{"compound": "tetragonal La2YAl3O9", "space_group": "P4/mmm, no. 123", "system": "(001) biaxial strain, ε = -0.75%", "method": "DFT-r2SCAN", "remark": "doubtful", "orientationally averaged effective hole mass (harmonic average) [m_e]": 0.956}
{"compound": "LuBiAl2O6", "space_group": "P4/mmm", "method": "DFT-PBEsol", "remark": "doubtful", "orientationally averaged effective hole mass (harmonic average) [m_e]": 1.057}
{"compound": "Hf2ZrS6", "system": "2D sheet, in-plane ε_xx = ε_yy = -1%", "method": "DFT-PBE", "orientationally averaged effective hole mass (harmonic average) [m_e]": 0.244}
{"compound": "monoclinic In5Al3N8", "space_group": "C2/m, no. 12", "system": "(010) biaxial strain, ε = -0.5%", "method": "DFT-PBEsol", "orientationally averaged effective hole mass (harmonic average) [m_e]": 0.680, "E(ε) − E(0) [meV atom⁻¹]": 0.833, "average in-plane normal stress (+ tensile, − compressive) [GPa]": -2.225}
{"compound": "trigonal Au2BiGaO4", "space_group": "P-3m1, no. 164", "method": "DFT-PBEsol", "remark": "doubtful: the gap is so narrow that the bands may be inverted", "orientationally averaged effective hole mass (harmonic average) [m_e]": 0.440}
{"compound": "orthorhombic CuTaO3", "space_group": "Cmcm, no. 63", "method": "DFT-PBEsol", "remark": "doubtful", "orientationally averaged effective hole mass (harmonic average) [m_e]": 2.091}
{"compound": "SnZnSeTe", "space_group": "P3m1", "method": "DFT-PBEsol", "remark": "doubtful: the gap is so narrow that the bands may be inverted", "orientationally averaged effective hole mass (harmonic average) [m_e]": 0.438}
{"compound": "cubic TlMnF3 (thallium manganese fluoride)", "space_group": "Pm-3m, no. 221", "system": "+2.25% axial strain along [001] at fixed cross-section", "method": "DFT-PBE", "orientationally averaged effective hole mass (harmonic average) [m_e]": 3.321, "largest single-site spin moment (m_max) [μB]": 4.415, "E(ε) − E(0) [meV atom⁻¹]": 1.780, "uniaxial stress σ (positive in tension) [GPa]": 2.001, "expt.": "unstrained TlMnF3 (cubic perovskite, Pm-3m): ordered moment 4.9 μB (for Mn, 4.2 K, neutron diffraction)"}
{"compound": "orthorhombic CuTaS3", "space_group": "Pnma, no. 62", "system": "+2% biaxial (001) strain at constant perpendicular cell length", "method": "DFT-PBEsol", "orientationally averaged effective hole mass (harmonic average) [m_e]": 1.302, "E(ε) − E(0) [meV atom⁻¹]": 6.132}
{"compound": "trigonal Na2CuBr3", "space_group": "P-3m1, no. 164", "method": "DFT-PBEsol", "orientationally averaged effective hole mass (harmonic average) [m_e]": 1.866}
{"compound": "Hf3Ge3N8", "space_group": "P-6", "method": "DFT-PBEsol", "orientationally averaged effective hole mass (harmonic average) [m_e]": 1.282}
{"compound": "rhombohedral LaLuO3 (lanthanum lutetium oxide)", "space_group": "R-3c, no. 167", "method": "mBJ", "orientationally averaged effective hole mass (harmonic average) [m_e]": 1.354}